Computed values

When Mo(NH3)(CO)2* → Mo(NH2)(CO)2* + H* on the Mo/N-terminated β-Mo2N(001) surface is calculated with RPBE//rev-vdW-DF2 (remark: this method puts whole depositions too far uphill; the surface itself rearranges), the reaction energy (each species adsorbed separately) is -0.49 eV.